DFT results

Task: estimate the hybrid DFT (HSE06) result for a Sb dopant on a Te site in Cd3HgSe2Te2 (Cmm2, No. 35) (1/8 substitution).
Answer: calculated largest energy gap near the Fermi level 0.651 eV and calculated HOMO-LUMO energy gap ΔE_HL 0.000 eV